Simulation summary

- (11-20) rhombohedral LaNiCuGa surface in R3m, #160, d_slab = 8.4 Å: HSE06 (remark: doubtful: it includes the strain energy of another functional's geometry) surface energy 1.22 J/m²
- (110) tetragonal Ti2Nb2CN3 surface in P4/mmm, #123, d_slab = 6.5 Å: r2SCAN+D3(BJ) surface energy 1.94 J/m²
- fergusonite LuNbO4 in C2/c, (010) surface, 5.4 Å film: HSE06 surface energy 1.22 J/m²
- (11-20) rhombohedral CaZnSbH surface in R3m, #160, d_slab = 4.3 Å: mBEEF (remark: doubtful: it includes the strain energy of another functional's geometry) surface energy 0.45 J/m²
- (101) tetragonal Ta3WMo2 surface in P4/mmm, #123, d_slab = 9.1 Å: rev-vdW-DF2 (remark: doubtful: it includes the strain energy of another functional's geometry) surface energy 3.45 J/m²
- Ti3Ru2 in P4/mmm, (101) surface, 9.0 Å film: r2SCAN surface energy 2.82 J/m²
- (110) monoclinic Sc4GeO8 surface in C2/m, #12, d_slab = 8.9 Å: r2SCAN surface energy 1.52 J/m²
- (11-20) hexagonal MgZrSe2 surface in P6_3/mmc, #194, d_slab = 9.3 Å: SevenNet-l3i5+D3(BJ) (machine-learned potential) surface energy 1.10 J/m²
- Sc6Se5S in C2/m, (010) surface, 5.7 Å film: r2SCAN surface energy 0.89 J/m²
- SrMg5In2 in Immm, (010) surface, 4.3 Å film: r2SCAN+D3(BJ) surface energy 0.79 J/m²
- (100) tetragonal Ti2CuH2 surface in I4/mmm, #139, d_slab = 6.2 Å: HSEsol (remark: doubtful: it includes the strain energy of another functional's geometry) surface energy 2.00 J/m²
- (11-20) trigonal PdNiIn2Bi surface in P3m1, #156, d_slab = 4.5 Å: MACE-MPA-0 (machine-learned potential) surface energy 0.53 J/m²
- (010) orthorhombic V3Mo2Ru surface in Cmmm, #65, d_slab = 6.4 Å: PET-MAD-S 1.6 (machine-learned potential) surface energy 2.88 J/m²
- (110) cubic BaSrSi surface in F-43m, #216, d_slab = 10.9 Å: MS-B86bl (remark: doubtful: it includes the strain energy of another functional's geometry) surface energy 0.47 J/m²
- (100) tetragonal Ba2Y2Ge2O surface in I4/mmm, #139, d_slab = 4.6 Å: HISS (remark: doubtful: it includes the strain energy of another functional's geometry) surface energy 0.80 J/m²
- InGaAsSb in Cm, (010) surface, 10.8 Å film: PET-MAD-S 1.6+D3(BJ) (machine-learned potential) surface energy 0.62 J/m²
- Rb4IrO4 in C2/m, (010) surface, 6.5 Å film: r2SCAN surface energy 0.47 J/m²
- (10-10) hexagonal YAuO2 surface in P6_3/mmc, #194, d_slab = 12.2 Å: LDA (remark: doubtful: it includes the strain energy of another functional's geometry) surface energy 0.96 J/m²
- CrRh2Te4 in C2/m, (001) surface, 11.8 Å film: HISS (remark: doubtful: it includes the strain energy of another functional's geometry) surface energy 1.31 J/m²
- (101) tetragonal Co4Pt5Cu surface in P4/mmm, #123, d_slab = 10.6 Å: r2SCAN+rVV10 (remark: doubtful: it includes the strain energy of another functional's geometry) surface energy 2.44 J/m²
- NbW3Mo2 in Imma, (110) surface, 6.1 Å film: rev-vdW-DF2 (remark: doubtful: it includes the strain energy of another functional's geometry) surface energy 3.74 J/m²
- (100) orthorhombic BaGeO3 surface, d_slab = 9.1 Å: r2SCAN surface energy 0.70 J/m²
- (10-10) rhombohedral Ta3V3Rh2 surface in R32, #155, d_slab = 6.0 Å: r2SCAN+SOC (remark: doubtful: it includes the strain energy of another functional's geometry) surface energy 3.00 J/m²
- (110) orthorhombic TiTaMo2 surface in Cmcm, #63, d_slab = 10.3 Å: EAM (force field) surface energy 2.60 J/m²
- Sc4O in Cmce, (110) surface, 5.6 Å film: PBEsol surface energy 1.59 J/m²
- (010) monoclinic PbCdOCl2 surface in P2_1/c, #14, d_slab = 12.0 Å: BEEF-vdW (remark: doubtful: it includes the strain energy of another functional's geometry) surface energy 0.20 J/m²
- (010) orthorhombic Y2ScAu surface in Imm2, #44, d_slab = 12.7 Å: MS-B86bl (remark: doubtful: it includes the strain energy of another functional's geometry) surface energy 0.97 J/m²
- (11-20) rhombohedral AgCuZn2 surface in R-3m, #166, d_slab = 5.5 Å: r2SCAN (remark: doubtful: it includes the strain energy of another functional's geometry) surface energy 1.10 J/m²
- (100) orthorhombic SrMgAg surface in Pnma, #62, d_slab = 7.7 Å: HSE06 (remark: doubtful: it includes the strain energy of another functional's geometry) surface energy 0.64 J/m²
- (10-11) rhombohedral CaZrO3 surface in R-3, #148, d_slab = 9.2 Å: HSE12s (remark: doubtful: it includes the strain energy of another functional's geometry) surface energy 1.35 J/m²
- (001) tetragonal Zr8Cu surface in I4/mmm, #139, d_slab = 8.4 Å: HSE06 (remark: doubtful: it includes the strain energy of another functional's geometry) surface energy 1.41 J/m²
- (100) tetragonal Sr2Ti2As2OF2 surface in I4/mmm, #139, d_slab = 4.0 Å: LDA (remark: doubtful: it includes the strain energy of another functional's geometry) surface energy 1.17 J/m²